At the HSE level, the Liᵢ-Lu(Hf) complex in monoclinic hafnium dioxide in P2₁/c shows a binding energy (positive if they attract) (Lu_Hf(0) + Li_i(+1) → Lu_Hf–Li_i(+1)) of 0.07 eV and a binding energy (positive if they attract) (Lu_Hf(-1) + Li_i(+1) → Lu_Hf–Li_i(0)) of 0.29 eV. At the r²SCAN level, the Y(Hf)-Sr(Hf) complex in hafnium zirconate (HfZrO₄) in Pc (an ordered alloy) (remark: the host may rearrange around Sr_Hf(+1)) shows a binding energy (positive if they attract) (Sr_Hf(+1) + Y_Hf(-1) → Sr_Hf–Y_Hf(0)) of 0.34 eV. According to HSE, N on O's site next to interstitial Cu in alpha-quartz SiO2 in P3221 (remark: the host may rearrange around N_O–Cu_i(-2); the host may rearrange around Cu_i(-1)) has a binding energy (positive if they attract) (Fermi level at the conduction band's bottom) of 0.40 eV. At the HSE level, the V(Ga)-Ge(Ga) complex in monoclinic gallia (remark: the host may rearrange around Ge_Ga–v_Ga(+1); v_Ga can rearrange into a lower defect) shows a binding energy (positive if they attract) (Ge_Ga(+1) + v_Ga(0) → Ge_Ga–v_Ga(+1)) of 0.01 eV.